DFT results

Q: What does r²SCAN with the RPA's correction give for VMn$_{2}$Ge [Fm-3m, No. 225]?
A: The RPA-corrected average energy of a set of vacancies is 0.82 eV.

Q: What does r²SCAN with the RPA's correction give for CuAu-I-type PdMn?
A: The RPA-corrected average energy of a set of vacancies is 1.47 eV.

Task: estimate the r²SCAN with the RPA's correction result for CsCl-type AgLi [Pm-3m, No. 221].
Answer: RPA-corrected average energy of a set of vacancies 0.76 eV

Q: What does r²SCAN with the RPA's correction give for Co$_{3}$Mn$_{5}$ [Im-3m, No. 229]?
A: The RPA-corrected average energy of a set of vacancies is 1.74 eV.

Task: estimate the the RPA on a set of vacancies (on r²SCAN's orbitals, as a correction to PBEsol) result for AlGaNi [F-43m, No. 216].
Answer: RPA-corrected average energy of a set of vacancies 1.63 eV

Task: estimate the r²SCAN with the RPA's correction result for CrB-type ZrSi.
Answer: RPA-corrected average energy of a set of vacancies 2.39 eV

Task: estimate the r²SCAN with the RPA's correction result for alpha-ThSi2-type LaSi$_{2}$.
Answer: RPA-corrected average energy of a set of vacancies 0.75 eV

Task: estimate the r²SCAN with the RPA's correction result for L10 ZnPd [P4/mmm, No. 123].
Answer: RPA-corrected average energy of a set of vacancies 1.20 eV

Task: estimate the r²SCAN with the RPA's correction result for gamma′-AlNi$_{3}$ [Pm-3m, No. 221].
Answer: RPA-corrected average energy of a set of vacancies 1.82 eV

Task: estimate the r²SCAN with the RPA's correction result for Ag$_{2}$CuMg [I4/mmm, No. 139].
Answer: RPA-corrected average energy of a set of vacancies 0.92 eV

Q: What does r²SCAN with the RPA's correction give for InPt [P6$_{3}$/mmc, No. 194]?
A: The RPA-corrected average energy of a set of vacancies is 1.82 eV.

Q: What does r²SCAN with the RPA's correction give for CuAu2 [I4/mmm]?
A: The RPA-corrected average energy of a set of vacancies is 1.02 eV.